| compound | symmetry | case | theory | average DOS within approximately ±0.2 eV of the Fermi level [states/eV per atom] |
|---|---|---|---|---|
| monoclinic strontium triarsenide | C2/m | on the lattice of BaAs3 | MS0 | 0.027 |